First-principles data

Calculations on Cu2CdGeTeSSe2 (Cm) with r2SCAN meta-GGA yield a volume per atom of 23 A^3/atom.
Calculations on HfZr2Zn3 (P4/mmm) with r²SCAN+rVV10 yield a volume per atom of 18 A^3/atom.
Calculations on Cs2AuCl (Cmcm) (+2.4% biaxial strain in the (001) plane) with r2SCAN meta-GGA yield a volume per atom of 43 A^3/atom.
Calculations on ordered Mg0.75Cd0.25O (P-6m2) with DFT (PBEsol) yield a volume per atom of 12 A^3/atom.